Formula & Space group & Functional & Result \\
\hline
GaPt$_{2}$SrSi & #129 & r2SCAN meta-GGA & Si 3p orbital occupancy per atom 3.0; normalized first moment of the occupied Si 3p projected density of states about E$_{F}$ -4.10 eV \\
C8H10Br2MnN4O2 & C2/c & r2SCAN+rVV10 & avg. Bader vol. (Mn) 11.3 Å³; avg. Bader vol. (C) 9.0 Å³; avg. Bader vol. (O) 18.6 Å³; avg. Bader vol. (N) 13.4 Å³; avg. Bader vol. (H) 4.6 Å³; avg. Bader vol. (Br) 39.8 Å³ \\